DFT results

| Compound | Symmetry | Case | Theory | Remark | ²⁹Si isotropic hyperfine coupling constant [MHz] | Axial component b of the ²⁹Si hyperfine tensor (A∥ = a + 2b) [MHz] |
|---|---|---|---|---|---|---|
| Si | - | Se–In defect pair (SeSi–InSi), charge 0, spin 1/2, about C3v symmetry, nucleus: Si with 4 Si at 2.36 Å, 4.49 Å from the atom with the most spin, mean of 3 alike | DD-PBE0 on HSE06 geometries | probably depends on the cell's size; the isotropic part lacks core polarization | -9.97 | 0.04 |
| HfSiO4 | I41/amd | Ti on Hf's site next to Y on Hf's site, charge 0, spin 1/2, about C1 symmetry, nucleus: Si with 4 O at 1.58 to 1.67 Å, 1.67 Å from the atom with the most spin | HSE06 | the isotropic part lacks core polarization | 18.6 | -0.76 |
| 4H-SiC | - | Os at the Si position (OsSi), 4H polytype, charge +1, spin 1/2, on the quasi-cubic site of Si, about Cs symmetry, nucleus: Si with 4 C at 1.87 to 1.91 Å, 3.09 Å from the atom with the most spin, mean of 2 alike | r²SCAN on HSE06 geometries | the isotropic part lacks core polarization | -37.3 | -4.04 |
| zinc-blende SiGe | - | Sb–P defect pair (SbSi–PGe), an ordered alloy, charge +1, spin 1/2, about C3v symmetry, nucleus: Si with 4 Ge at 2.38 to 2.40 Å, 6.44 Å from the atom with the most spin, mean of 3 alike | PBEsol on HSE06 geometries | rough, as it's sensitive to the k-mesh; the isotropic part lacks core polarization | -13.6 | -0.90 |
| β-Si3N4 | - | Pb at the Si position (PbSi), charge -1, spin 1/2, about Cs symmetry, nucleus: Si with 4 N at 1.66 to 1.76 Å, 3.22 Å from the atom with the most spin, mean of 2 alike | DD-PBE0 on HSE06 geometries | this charge is never the stable one; the isotropic part lacks core polarization | 4.41 | -1.16 |
| low quartz (SiO2) | - | O–Zr defect pair (O_i–Zr_Si), charge +1, spin 1/2, about C1 symmetry, nucleus: Si with 4 O at 1.60 to 1.62 Å, 3.61 Å from the atom with the most spin | HSE06 | the isotropic part lacks core polarization | 0.73 | -0.30 |
| sinoite (Si2N2O) | - | O–N defect pair (ON–NO), charge +1, spin 1/2, about C1 symmetry, nucleus: Si with 3 N at 1.66 to 1.70 Å and 1 O at 1.78 Å, 1.66 Å from the atom with the most spin | r²SCAN on HSE06 geometries | the isotropic part lacks core polarization | 39.5 | -1.36 |
| sapphire (Al2O3) | - | Si–Ge defect pair (SiAl–GeAl), charge -1, spin 1/2, about C3 symmetry, nucleus: Si with 6 O at 1.77 to 1.87 Å, part of the defect, 3.29 Å from the atom with the most spin | HSE06 | this charge is never the stable one; the isotropic part lacks core polarization | 1.76 | -0.49 |